First-principles data

- orthorhombic LaInTe2 (space group Amm2, orthorhombic): r2SCAN+rVV10 shifted to the HSE06 gap refractive index extrapolated to infinite wavelength 4.27, ε∞ 18.3, n(589 nm) 3.28, long-wavelength birefringence 1.244, birefringence Δn at 589 nm 2.409, direct optical absorption onset E_onset at 1 μm⁻¹ 0.70 eV
- K9Eu3Si12O32F2 (space group P-1): r2SCAN shifted to the HSE06 gap refractive index extrapolated to infinite wavelength 1.51, ε∞ 2.28, n(589 nm) 1.52, long-wavelength birefringence 0.018, birefringence Δn at 589 nm 0.020, Abbe number Vd 72
- orthorhombic Sr2MgCrN4 (space group Pmmn, orthorhombic): r2SCAN shifted to the HSE06 gap refractive index extrapolated to infinite wavelength 2.45, ε∞ 5.99, n(589 nm) 2.72, long-wavelength birefringence 0.093, birefringence Δn at 589 nm 0.274, direct optical absorption onset E_onset at 1 μm⁻¹ 2.03 eV
- cubic Fr2KAgF6 (space group Fm-3m, cubic): r2SCAN shifted to the HSE06 gap refractive index extrapolated to infinite wavelength 1.66, ε∞ 2.74, n(589 nm) 1.70, Abbe number Vd 16, direct optical absorption onset E_onset at 1 μm⁻¹ 3.08 eV, calculated absorption edge offset above Eg 0.00 eV
- Y3Sc2Ga3O12 garnet: r2SCAN shifted to the HSE06 gap refractive index extrapolated to infinite wavelength 1.90, ε∞ 3.63, n(589 nm) 1.93, Abbe number Vd 47, direct optical absorption onset E_onset at 1 μm⁻¹ 5.53 eV, calculated absorption edge offset above Eg 0.02 eV [expt.: refractive index = 1.93 (garnet, at 1060 nm)]
- triclinic C3H12NNaO8P2 (space group P-1, triclinic): r2SCAN+rVV10 shifted to the HSE06 gap refractive index extrapolated to infinite wavelength 1.57, ε∞ 2.47, n(589 nm) 1.58, long-wavelength birefringence 0.014, birefringence Δn at 589 nm 0.013, Abbe number Vd 73
- cubic LuGaF6 (space group Fm-3m, cubic): r2SCAN shifted to the HSE06 gap refractive index extrapolated to infinite wavelength 1.39, ε∞ 1.93, n(589 nm) 1.39, Abbe number Vd 110, direct optical absorption onset E_onset at 1 μm⁻¹ 8.92 eV, calculated absorption edge offset above Eg 0.04 eV
- rhombohedral Cu3Ni(OH)6Br2 (space group R-3m, rhombohedral): r2SCAN+U shifted to the HSE06 gap refractive index extrapolated to infinite wavelength 1.88, ε∞ 3.54, n(589 nm) 1.94, long-wavelength birefringence 0.075, birefringence Δn at 589 nm 0.103, Abbe number Vd 19
- orthorhombic Cs2BeSe2 (space group Cmmm, orthorhombic): r2SCAN+rVV10 shifted to the HSE06 gap refractive index extrapolated to infinite wavelength 1.95, ε∞ 3.81, n(589 nm) 2.03, long-wavelength birefringence 0.203, birefringence Δn at 589 nm 0.246, Abbe number Vd 18
- triclinic C5H6Cl2GaN (space group P-1, triclinic): r2SCAN+rVV10 shifted to the HSE06 gap refractive index extrapolated to infinite wavelength 1.73, ε∞ 3.00, n(589 nm) 1.77, long-wavelength birefringence 0.181, birefringence Δn at 589 nm 0.200, Abbe number Vd 30
- trigonal SrAgIrF6 (space group P-31c, trigonal): r2SCAN shifted to the HSE06 gap refractive index extrapolated to infinite wavelength 1.70, ε∞ 2.89, n(589 nm) 1.72, long-wavelength birefringence 0.037, birefringence Δn at 589 nm 0.042, Abbe number Vd 39
- rhombohedral La2MnSnO6 (space group R-3, rhombohedral): r2SCAN+U shifted to the HSE06 gap refractive index extrapolated to infinite wavelength 2.07, ε∞ 4.27, n(589 nm) 2.12, long-wavelength birefringence 0.084, birefringence Δn at 589 nm 0.090, Abbe number Vd 31
- orthorhombic MnV2O5 (space group Cmcm, orthorhombic): r2SCAN+U shifted to the HSE06 gap refractive index extrapolated to infinite wavelength 2.43, ε∞ 5.91, n(589 nm) 2.88, long-wavelength birefringence 0.620, birefringence Δn at 589 nm 1.047, direct optical absorption onset E_onset at 1 μm⁻¹ 2.13 eV
- Cs2La2HfS6 (space group C2/m): r2SCAN+rVV10 shifted to the HSE06 gap refractive index extrapolated to infinite wavelength 2.17, ε∞ 4.73, n(589 nm) 2.29, long-wavelength birefringence 0.130, birefringence Δn at 589 nm 0.170, Abbe number Vd 13
- rhombohedral K4La3PuTe8 (space group R-3m, rhombohedral): r2SCAN+rVV10 shifted to the HSE06 gap refractive index extrapolated to infinite wavelength 2.36, ε∞ 5.59, n(589 nm) 2.60, long-wavelength birefringence 0.166, birefringence Δn at 589 nm 0.341, direct optical absorption onset E_onset at 1 μm⁻¹ 2.13 eV
- triclinic NaLiCO3 (space group P1, triclinic): r2SCAN shifted to the HSE06 gap refractive index extrapolated to infinite wavelength 1.52, ε∞ 2.31, n(589 nm) 1.53, long-wavelength birefringence 0.146, birefringence Δn at 589 nm 0.154, Abbe number Vd 67 [expt.: NaLiCO3 (triclinic): size of the birefringence = 0.126 (single crystal, approximate)]
- triclinic C20H22N4O6S2 (space group P-1, triclinic): r2SCAN+rVV10 shifted to the HSE06 gap refractive index extrapolated to infinite wavelength 1.75, ε∞ 3.08, n(589 nm) 1.81, long-wavelength birefringence 0.418, birefringence Δn at 589 nm 0.484, Abbe number Vd 18
- triclinic C24H34N2O12 (space group P-1, triclinic): r2SCAN+rVV10 shifted to the HSE06 gap refractive index extrapolated to infinite wavelength 1.67, ε∞ 2.78, n(589 nm) 1.70, long-wavelength birefringence 0.203, birefringence Δn at 589 nm 0.221, Abbe number Vd 25
- PdSnF6 (space group P-31c): r2SCAN shifted to the HSE06 gap refractive index extrapolated to infinite wavelength 1.57, ε∞ 2.46, n(589 nm) 1.59, long-wavelength birefringence 0.027, birefringence Δn at 589 nm 0.033, Abbe number Vd 42
- rhombohedral Ba2FeOsO6 (space group R-3m, rhombohedral): r2SCAN+U shifted to the HSE06 gap refractive index extrapolated to infinite wavelength 2.32, ε∞ 5.39, n(589 nm) 2.52, long-wavelength birefringence 0.092, birefringence Δn at 589 nm 0.130, direct optical absorption onset E_onset at 1 μm⁻¹ 2.64 eV
- monoclinic C17H16Br2N2 (space group P21, monoclinic): r2SCAN+rVV10 shifted to the HSE06 gap refractive index extrapolated to infinite wavelength 1.80, ε∞ 3.25, n(589 nm) 1.85, long-wavelength birefringence 0.159, birefringence Δn at 589 nm 0.176, Abbe number Vd 24
- monoclinic Lu2Br3 (space group C2/m, monoclinic): r2SCAN+rVV10 shifted to the HSE06 gap refractive index extrapolated to infinite wavelength 2.48, ε∞ 6.16, n(589 nm) 3.05, long-wavelength birefringence 0.052, birefringence Δn at 589 nm 0.916, direct optical absorption onset E_onset at 1 μm⁻¹ 1.61 eV
- tetragonal Ca2OSe (space group P4/nmm, tetragonal): r2SCAN shifted to the HSE06 gap refractive index extrapolated to infinite wavelength 2.10, ε∞ 4.40, n(589 nm) 2.18, long-wavelength birefringence 0.054, birefringence Δn at 589 nm 0.069, Abbe number Vd 19
- triclinic ErCuW2O8 (space group P-1, triclinic): r2SCAN shifted to the HSE06 gap refractive index extrapolated to infinite wavelength 2.25, ε∞ 5.05, n(589 nm) 2.40, long-wavelength birefringence 0.310, birefringence Δn at 589 nm 0.454, direct optical absorption onset E_onset at 1 μm⁻¹ 2.55 eV